DFT results

CoIrNb₂ (P4/mmm) was studied in vdW-DF-cx, where its computed band gap equals 0.00 eV. Experiment gives CSi (4H, P63mc) a band gap of 3.26 eV (below 5 K). Within HSE06@PBE, CSi (P3m1) is found to have a computed band gap of 2.66 eV. Mo₂W (P3̄m1) (+2.4% equibiaxial strain in (0001)) was studied in DFT (PBEsol), where its computed band gap equals 0.00 eV. AlInN₂Ti₄ (P6̄m2) was studied in r2SCAN meta-GGA, where its computed band gap equals 0.00 eV. In the lab, AlLaO3 (perovskite) shows a band gap of 5.6 eV (d-state bandgap). Within HSE06 hybrid DFT, cubic AlLaO₃ is found to have a computed band gap of 4.85 eV. Measurements on unstrained AlN (adamantine, P63mc) find a band gap of 6.2 eV (300 K). Within DFT (PBE), AlN (+1.5% equibiaxial strain in (0001)) is found to have a computed band gap of 3.76 eV. As measured, unstrained Co (A1, Fm-3m) has a band gap of 0 eV (metallic, no gap). Within WC, Co (Fm3̄m) (+1.5% strain applied along the [111] axis) is found to have a computed band gap of 0.00 eV. Within HSEsol, AlGaInP₃ (P3m1) (+2% equibiaxial strain in (0001)) is found to have a computed band gap of 1.73 eV. Measurements on BP (F-43m) find a band gap of 2.0 eV (adamantine, 300 K). cubic BP was studied in HSE06@PBE, where its computed band gap equals 2.00 eV. Within HSE06@PBE, a freestanding sheet of GaTe is found to have a computed band gap of 2.03 eV. GeN₆Si₂Zn₃ (P31m) was studied in mBJ, where its computed band gap equals 0.58 eV. S₈VW₃ (Pmm2) was studied in r2SCAN meta-GGA, where its computed band gap equals 0.00 eV. In the lab, unstrained CdTe (cubic, F-43m) shows a band gap of 1.44 eV (direct). Within HSE06+D3(BJ), CdTe (fixed HgTe cell) is found to have a computed band gap of 1.51 eV. Within PBE0, MgZn2S3 (P3m1) (+1% biaxial strain in the (0001) plane) is found to have a computed band gap of 4.40 eV. Within DFT (PBEsol), InGaAl2Sb4 (Pm) (-1% uniaxial strain along [001]) is found to have a computed band gap of 0.21 eV. Within optB86b-vdW, NbSTe (P6̄m2) (fixed TiSTe cell) is found to have a computed band gap of 0.00 eV. Within r2SCAN+rVV10, ordered In₀.₇₅Al₀.₂₅Sb (P3m1) is found to have a computed band gap of 0.47 eV. Within optB88-vdW, Cd₃Mg₂O₈Sn₃ (P4mm) is found to have a computed band gap of 0.00 eV. In the lab, unstrained MoO3 (Pnma) shows an optical gap of 3.05 eV (direct edge, optical spectra). Within LAK, MoO3 (Pm-3m) (on the lattice of ReO3) is found to have a computed band gap of 0.32 eV. Within r2SCAN meta-GGA, CoCu (P6̄m2) is found to have a computed band gap of 0.00 eV. As₃GaIn₃P (Pmm2) was studied in PBE0 (remark: doubtful: the run may have ended in a false, metastable or unconverged electronic or spin state), where its computed band gap equals 0.34 eV. Ag₂CeSe₄Y (C2/m) (fixed Na₂CeYSe₄ cell) was studied in DFT (PBEsol), where its computed band gap equals 0.00 eV. Within DFT (PBEsol), BaCaCd2Si2 (Pmm2) is found to have a computed band gap of 0.00 eV. A freestanding sheet of BiS₄SbSn was studied in HSE06@PBE, where its computed band gap equals 1.01 eV. FeLi₂P₂S₆ (P312) was studied in DFT (PBE), where its computed band gap equals 0.00 eV. Within r2SCAN+D3(BJ), ordered InSe₀.₇₅S₀.₂₅ (P3m1) is found to have a computed band gap of 0.91 eV. Within DFT (PBEsol), Ge2HfTiO6 (Amm2) is found to have a computed band gap of 2.42 eV. Within rev-vdW-DF2, Pb2Si6C7Ge (P3m1) is found to have a computed band gap of 0.00 eV. Within DFT (PBE), CdPbSe₂ (Pmn2₁) is found to have a computed band gap of 0.63 eV. Pd2Ag3Cu2Ga (Pmmm) was studied in DFT (PBE), where its computed band gap equals 0.00 eV. ordered Ta₀.₅Nb₀.₅N (C2) (-1.2% strain applied along the [100] axis) was studied in PBE0@PBE, where its computed band gap equals 1.76 eV. Within DFT (PBEsol), BFeNi (Ima2) (+2.4% equibiaxial strain in (001)) is found to have a computed band gap of 0.00 eV.